{"formula": "Fe3Pb4", "sg": "C2/m, No. 12", "xc": "r²SCAN", "atomic volume [A^3/atom]": 21.7}
{"formula": "LuBiO4", "sg": "P2_1/c, No. 14", "case": "+1% [001] uniaxial strain", "xc": "HSE", "atomic volume [A^3/atom]": 13.2}